Computed values

Compound	Case	Theory	Spin-state splitting E_el(septet) − E_el(quintet) [eV]
gaseous Mn(EtCp)(OH)⁻	quintet, anion of: (ethylcyclopentadienyl)(hydroxo)manganese	r²SCAN-D4//ωB97X-D3(BJ)	0.16